CH₃* dissociation to CH₂* and H* on the Ir(211) surface at a precoverage of 8.2 CH₃ nm⁻² (supercell area of 1.09 nm²) was studied in harmonic transition-state theory on RPBE//rev-vdW-DF2 (remark: the barrier may be too high, as the path starts above the reactants' lowest state), where its log10 of the forward rate constant in s⁻¹ at 200 °C equals 7.1, its log10 of the forward rate constant in s⁻¹ at 300 °C equals 8.2 and its log10 of the forward rate constant in s⁻¹ at 400 °C equals 8.9.
Within r2SCAN, the vacancy-C pair (VAl–CN) in wurtzite AlN in P6₃mc (spin magnetic moments of 0 and 1 μB in charge states +2 and +1, respectively) (remark: it has rearranged away from the named sites; the same atoms are lower as another defect; one charge is never the lowest (negative U); an unsure charge correction; such values missed their lab check) is found to have a Franck–Condon energy EFC in final charge state +2, from the ground-state geometry of initial charge state +1 of 1.08 eV, a Huang–Rhys factor for lattice relaxation after the charge-state change +1 → +2, evaluated in charge state +2 of 14, a ħω_eff, charge state q = +2, along the +2/+1 configuration coordinate of 70 meV, a Franck–Condon energy EFC in final charge state +1, from the ground-state geometry of initial charge state +2 of 1.11 eV, a Huang–Rhys factor for lattice relaxation after the charge-state change +2 → +1, evaluated in charge state +1 of 16 and a ħω_eff, charge state q = +1, along the +2/+1 configuration coordinate of 66 meV.
The Ti-C pair (TiSi–CSi) in β-Si₃N₄ (net spin moment: 1 μB for charge +1, 0 μB for charge 0, metastable defect configuration for charge +1) was studied in HSE06 (remark: such energies were too low in their lab check), where its vertical emission energy for radiative electron capture at charge state +1 equals 4.87 eV and its Franck-Condon photoionization energy for hole release from charge +1 equals 0.90 eV.
The reaction In(CH3)3(g) → In(CH3)2* + CH3* (dissociative adsorption; In(CH3)2 goes to the P atom and CH3 to the Ga atom) at two bonded surface atoms (bare Ga and bare P) on clean GaP(110) surface (cell area 1.25 nm²) was studied in r²SCAN+rVV10, where its zero-point correction to the reaction energy from the separated reactants to the product equals 0.06 eV.
a bilayer of ZrSSe (S-Zr-Se from the bottom) on ZrS₂ in AbC AcB stacking (sites labeled bottom to top, uppercase for anions and lowercase for cations, strained to the same lattice parameter) was studied in rev-vdW-DF2 (remark: not checked against measurements; sensitive to the choice of valence shells), where its interlayer distance between facing atomic planes equals 2.989 Å.
A substitutional I impurity at the As site (IAs) in cubic BAs in F-43m was studied in DD-RSH-CAM, where its nearest-neighbour I–B distance, charge state +1 equals 2.28 Å and its I off-site displacement, q = +1 equals 0.06 Å.
Within HSE06, the vacancy-Si pair (VO–SiHf) in monoclinic HfO₂ in P2₁/c (3-fold Hf-coordinated O site, mean distance 2.08 Å, total magnetic moment 1 μB for q = +1 and 0 μB for q = 0, metastable configuration for q = +1) (remark: one charge is never the lowest (negative U); such energies were too low in their lab check) is found to have a vertical emission energy for radiative electron capture at charge state +1 of 0.83 eV and a vertical electron photoionization energy of the defect in charge state 0 of 3.83 eV.
Within r²SCAN+rVV10, the 8-formula-unit perovskite SrZrO₃ cell containing 1 Sr in place of Zr and 1 vacant O site (lowest-energy configuration found, zero stress, space group P1) (remark: not checked against measurements) is found to have an effective coordination number (ECoN) of Zr of 5.7, a greatest distance of any Zr atom from its ideal site of 0.23 Å and a greatest distance of any O atom from its ideal site of 0.74 Å.
the gas-phase abstraction Si(CH3)3(N(CH3)2) + CF3 → Si(CH3)3(N(CH2)(CH3)) + CHF3 was studied in ωB97X-D3(BJ), where its molar reaction entropy ΔrS at T = 298 K and p = 1 bar equals 5.3 J/(mol K) and its zero-point energy correction to the reaction enthalpy equals -1.3 kJ mol⁻¹.
Within r2SCAN, the Y-N pair (YHf–NO) in ordered Hf₀.₅Zr₀.₅O₂ in Pc (polar ortho. phase, Hf and Zr (001) planes stacked alternately, O site of coordination number 3, net charge +2, C1 defect symmetry) is found to have a mean N–O distance (defect N to 2 O neighbours) of 1.466 Å and a total spin moment m_spin of 0 Bohr magnetons.
an added helium atom in amorphous Ti₃₇Al₂₇C₃₆ (avg. over cells, w/o tunneling) was studied in PBEsol + harmonic transition-state theory on rescaled r²SCAN geometries and vibrations (remark: not checked against measurements; a site's energy may be too low, if the glass itself settled; a cell of the glass isn't fully settled; the settled glass's own saddles weren't calculated, which makes the barrier unsure; a most stable site has a host atom moved to another place, and a lower one may have been missed; for H in metallic glasses such barriers are mostly above the measured ones; a learned potential made the glass; may be off by several orders of magnitude), where its log10 of the diffusion coefficient in m²/s at 25 °C equals -28.5, its log10 of the diffusion coefficient in m²/s at 100 °C equals -24.1 and its log10 of the diffusion coefficient in m²/s at 400 °C equals -16.2.
Within HSE06 ΔSCF on r²SCAN geometries, a Ga atom (neighbours O at 1.81, 1.85 and 1.95 Å; H at 1.55 Å; nearest metal Ga at 2.73 Å; 1.55 Å from the defect) at an O vacancy holding one H (charge +1; as H on metal; the missing O was bonded to 3 Ga; nearest metals Ga at 1.6 Å, Ga at 2.0 Å, Ga at 3.0 Å, Ga at 3.1 Å and Zn at 3.3 Å) in amorphous Ga-Zn mixed oxide with a molar Ga-to-Zn ratio of 5:1 (remark: not checked against measurements; a learned potential made the glass; includes a lasting rearrangement of the glass; without the cell's charged background, about 0.2 eV higher per unit of positive charge) is found to have a Ga 2p core-level shift (CLS) from the mean Ga binding energy in the pristine film of -0.10 eV.